First-principles data

[rev-vdW-DF2] hydroxylated α-cristobalite SiO2(101) (single silanols, 4.9 OH/nm²), band of the O-H stretch of weakly hydrogen-bonded OH bonded to Si (the lower in wavenumber of 2 such; one mode per cell) at the reacting site before the step O-HfI3* + H → O-HfI2* + HI (earlier: HfI4 binds at O-H and loses I as HI), cell area 1.6 nm² (remark: such values missed their lab check in r2SCAN+rVV10): harmonic vibrational frequency = 3459 cm-1
[r²SCAN+rVV10] bare monoclinic HfO2 (-111) slab, band of the antisymmetric Hf-O stretch of O bonded to three Hf and Mo (mixed with the Hf-F stretch of F bonded to Hf and Mo; one mode per cell) at the reacting site after the step MoF6 → MoF5* + F*, cell area 1.3 nm² (remark: such values missed their lab check in r2SCAN+rVV10; other bonds also changed, which the equation doesn't show; the product may have lower forms; less sure, as it couples to atoms that were held): harmonic vibrational frequency = 559 cm-1